Calculated properties

DFT (r2SCAN) predicts that Hf₆CsO₁₁N in C2/c has a formation energy of -3.4 eV atom⁻¹.
r2SCAN+rVV10 gives Be₇PdNb in R3̄m a formation energy of -0.3 eV atom⁻¹.
r2SCAN+rVV10 gives RbNi6In3Sb2 in P-3m1 an incompressibility of 55 GPa.
r2SCAN+rVV10 predicts that WZn₃O₆ in P4̄2₁m has an average volume per atom of 12 Å³ per atom.